antipolar Pbca Hf0.5Zr0.5O2 (100) slab in vacuum (6 cation layers), Miller indices referred to a 10.0 × 5.2 × 5.1 Å cell, alternating Hf and Zr planes, 1 O each replaced by 2 Cl per surface per 27 Å² cell; HSE06 on r2SCAN+rVV10 geometries (remark: this method missed its lab check; the k-mesh can miss a band edge); ionisation energy (from the bulk band edge, mean of both faces): 9.77 eV